Computed values

According to HSE06 with spin–orbit coupling, LaTe3 (Cmcm, No. 63) has a undoped Seebeck coefficient with scattering by density of states (300 K) of -23 μV/K, a undoped Seebeck coefficient with scattering by density of states (600 K) of -29 μV/K and a undoped Seebeck coefficient with scattering by density of states (900 K) of -33 μV/K. According to r2SCAN with spin–orbit coupling, Cu4SnP10 (R3m, No. 160) (remark: The undoped crystal's own electrons and holes change the coefficient by 10 μV/K or more up to 10¹⁸ per cm³ at 600 K and up to 10¹⁹ at 900 K, and the second set's often at heavier doping and lower temperature too. Those values, of which some even have their sign reversed, hang on the gap, and on giving electrons and holes the same relaxation time. r2SCAN usually makes a gap too narrow. HSE06 gives these bands a gap of 1.04 eV) has a undoped Seebeck coefficient with scattering by density of states (300 K) of -836 μV/K, a undoped Seebeck coefficient with scattering by density of states (600 K) of -486 μV/K and a undoped Seebeck coefficient with scattering by density of states (900 K) of -335 μV/K. At the r2SCAN with spin–orbit coupling level, Sn4GeTe4Se (R3m) (remark: The undoped crystal's own electrons and holes change the coefficient by 10 μV/K or more up to 10¹⁸ per cm³ at 300 K, up to 10¹⁹ at 600 K and up to 10²⁰ at 900 K, and the second set's often at heavier doping and lower temperature too. Those values, of which some even have their sign reversed, hang on the gap, and on giving electrons and holes the same relaxation time. r2SCAN usually makes a gap too narrow. HSE06 gives these bands a gap of 0.17 eV) shows a undoped Seebeck coefficient with scattering by density of states (300 K) of 52 μV/K, a undoped Seebeck coefficient with scattering by density of states (600 K) of 60 μV/K and a undoped Seebeck coefficient with scattering by density of states (900 K) of 57 μV/K. At the r2SCAN with spin–orbit coupling level, Ag2HgI4 (I-4) shows a undoped Seebeck coefficient with scattering by density of states (900 K) of -716 μV/K.